1. RbGd2CuSe4 in Cmcm, (100) surface, ending in RbGd2CuSe4 over RbGd2CuSe4, from the bulk band edges: r2SCAN+rVV10 conduction band minimum below the vacuum level 3.39 eV
2. Sc5YN6(1 1 1) in C2/m, no. 12, top layer YScN2, then Sc2N2, from the bulk band edges: DFT-HSE06 conduction band minimum below the vacuum level 2.55 eV
3. KSmF4 in Pnma, (102) surface, ending in F over KF, from the bulk band edges: DFT-HSE06 (remark: 4f levels left out) conduction band minimum below the vacuum level -0.56 eV
4. lanthanum tantalum oxynitride (LaTaON2) in Fmmm, no. 69, (0 1 0) surface plane, top layer La2N2, then O, from the bulk band edges: DFT-r2SCAN conduction band minimum below the vacuum level 1.61 eV
5. HgO in P3221, (20-21) surface, ending in O over half a plane of Hg and Hg, from the bulk band edges: DFT-HSE06 conduction band minimum below the vacuum level 4.55 eV
6. half-Heusler AlLiSi(3 1 1), top layer a half layer of Li, then Al, from the bulk band edges: DFT-HSE06 conduction band minimum below the vacuum level 2.90 eV
7. InCo4BaO7(0 1 0) in P1, no. 1, top layer Co, then O and BaCoInO, from the bulk band edges: r2SCAN+U conduction band minimum below the vacuum level 3.36 eV
8. BaAg6F12 in R-3m, (0001) surface, ending in BaAg6F12 over BaAg6F12, from the bulk band edges: DFT-HSE06 conduction band minimum below the vacuum level 5.65 eV
9. Sc7CBr12(4-3-11) in R3, no. 146, top layer Br (out of ScBr), then Br, ScBr (out of Sc2Br), Br (out of ScBr), Sc (out of Sc2Br), Br, Br, ScBr, C, Br, Sc (out of ScBr) and Br, from the bulk band edges: r2SCAN+rVV10 conduction band minimum below the vacuum level 4.32 eV
10. GaInAg2S4(1 0 2) in I-4, no. 82, top layer Ag2InGaS3, then S, from the bulk band edges: DFT-r2SCAN conduction band minimum below the vacuum level 4.86 eV
11. TlCl2(0 0 1) in I4_1/a, no. 88, top layer Cl, then Tl, from the bulk band edges: r2SCAN+rVV10 conduction band minimum below the vacuum level 5.28 eV
12. CrMgF6(01-12) in R-3, no. 148, top layer F, then 2 F, from the bulk band edges: DFT-HSE06 conduction band minimum below the vacuum level 7.46 eV
13. Mn(H2PO4)2·2H2O(1 0 0) in P2_1/c, no. 14, top layer a half layer of O, then H, from the bulk band edges: DFT-HSE06 conduction band minimum below the vacuum level 2.10 eV
14. β-stannous sulfide(1 3 1), top layer Sn, then S, from the bulk band edges: DFT-HSE06 conduction band minimum below the vacuum level 3.97 eV [lab value: SnS (Pnma): electron affinity 3.65 eV (single crystal, 300 K, XPS and IPES)]
15. Ga3Ru(1 1 1) in P4_2/mnm, no. 136, top layer Ga, then 2 Ga, from the bulk band edges: DFT-r2SCAN conduction band minimum below the vacuum level 4.11 eV
16. HfMgBa2Se5(0 1 0) in Cmc2_1, no. 36, top layer a half layer of Se, then Mg, from the bulk band edges: r2SCAN+rVV10 conduction band minimum below the vacuum level 4.95 eV
17. Cd2GeSiAs4(0 0 1) in I-4, no. 82, top layer a half layer of CdGe, then 2 As, from the bulk band edges: DFT-HSE06 conduction band minimum below the vacuum level 3.95 eV
18. rocksalt caesium fluoride(2 1 0) in Fm-3m, no. 225, top layer a half layer of CsF, then CsF, from the bulk band edges: DFT-r2SCAN conduction band minimum below the vacuum level -0.40 eV
19. monoclinic TaBiBa2O6(1 1 1), top layer O, then O and O, from the bulk band edges: DFT-HSE06 conduction band minimum below the vacuum level 1.80 eV
20. CsCN7 in P212121, (111) surface, ending in N (out of CsN2) over N (out of CN2), N, half a plane of N, N, half a plane of N and N, from the bulk band edges: DFT-r2SCAN conduction band minimum below the vacuum level 2.64 eV
21. Zn2O5S(0 0 1) in C2/m, no. 12, top layer O, then S, from the bulk band edges: DFT-HSE06 conduction band minimum below the vacuum level 4.16 eV
22. Sr2LaCu2GaO7 in Ima2, (100) surface, ending in half a plane of La over 2 O, from the bulk band edges: DFT-r2SCAN (remark: The ionisation energy lies outside the usual range, so it may be wrong) conduction band minimum below the vacuum level 0.91 eV
23. Ca5Al6O14 in Cmc21, (010) surface, ending in 2 O (out of CaO2) over half a plane of Al2O2, Ca (out of CaO2) and 2 O, from the bulk band edges: DFT-r2SCAN conduction band minimum below the vacuum level 1.67 eV
24. Cu2Sr5O8(1 0 1) in I4/mmm, no. 139, top layer a half layer of O, then 2 Sr, from the bulk band edges: DFT-HSE06 conduction band minimum below the vacuum level 3.80 eV